Within SevenNet-l3i5 (machine-learned potential), the (100) surface of NaZnAsO4 (I-4) (12.8 Å film) is found to have a surface energy per unit area of 0.58 J m-2.